r2SCAN+SOC predicts that ZrAlZn (I4mm, no. 107) has a V/N of 17.4 Å3/atom.
MVS predicts that NaAgTe (P63/mmc, no. 194) has an average electron effective mass of 0.16 m_0.
HLE16 gives Y2CN2O2 (P63/mmc, no. 194) an average electronic part of the relative permittivity of 3.625, a zero-frequency electronic refractive index (directional average) of 1.904 and an optical anisotropy Δn (ne − no) of 0.307.
DFT-LDA predicts that ordered Sn0.25Ge0.5Si0.25O2 (C2/m, no. 12) (remark: without LO-TO splitting) has a highest-frequency Γ mode without LO–TO splitting of 848 1/cm.
r2SCAN meta-GGA gives SnGe2N4 (Imma, no. 74) (+1% (010) biaxial strain) a longest N bond length in the first coordination shell of 2.152 angstrom and an εzz (z normal to the (010) plane) of -0.433 %.
TM gives Mg4Se3O (P-43m, no. 215) a V/N of 21.4 Å3/atom.
PET-MAD-S 1.6 (machine-learned potential) gives ordered Zr0.75Ti0.25VGe (I4mm, no. 107) (remark: without LO-TO splitting) a highest-frequency Γ mode without LO–TO splitting of 296 1/cm.
HSE06 hybrid DFT gives Cs4AuHCl2 (P2/m) (+0.5% uniaxial strain along [010]) (remark: without LO-TO splitting) a highest-frequency Γ mode without LO–TO splitting of 393 1/cm.
r2SCAN-L gives Ag2CuIn (P4/mmm) a density of states N(E) averaged over approximately EF ± 0.2 eV of 0.289 states/eV per atom and a Fermi-surface average of vF of 11.61 10⁵ m/s.
r2SCAN meta-GGA predicts that MnGaAl2 (I4/mmm, no. 139) has a V/N of 14.3 Å3/atom.
HISS gives La2MgZnN (P4/mmm) (at 4.5 GPa) (remark: without LO-TO splitting) a highest-frequency Γ mode without LO–TO splitting of 580 1/cm.
PBEsol on HSE06 bands with spin–orbit coupling predicts that scandium sesquiselenide (Sc2Se3) (Immm, no. 71) (uniaxially strained by +0.5% along [010]) has an isotropically averaged electron mobility μe at 300 K of 86.80 cm²/(V s), an electron mobility along the stress direction at 300 K of 36.67 cm²/(V s), a mean electron mobility transverse to the applied stress at 300 K of 111.9 cm²/(V s), a one-third of the trace of the hole mobility tensor at 300 K of 155.4 cm²/(V s), a 300 K mobility of holes in the loading direction of 134.7 cm²/(V s) and a mean transverse hole mobility μh (⊥ loading axis, T = 300 K) of 165.8 cm²/(V s).
DFT (PBEsol) predicts that Pb7CdTe8 (Pmmm) (remark: without LO-TO splitting) has a highest-frequency Γ mode without LO–TO splitting of 122 1/cm.
r2SCAN meta-GGA gives LaHgSbO (P4/nmm, no. 129) (lattice parameters set to LaHgAsO values) a density of states N(E) averaged over approximately EF ± 0.2 eV of 0.039 states/eV per atom.
r2SCAN meta-GGA predicts that AgAlSe2 (P3m1) (-1.5% biaxial strain in the (0001) plane, other dimensions held) has a mean NN distance of 2.526 angstrom, a d_min(Ag–first shell) of 2.520 angstrom and a longest Ag bond length in the first coordination shell of 2.773 angstrom.
PET-OMat-S (machine-learned potential) predicts that Mn2CuSi (P4/mmm, no. 123) has a V/N of 12.0 Å3/atom.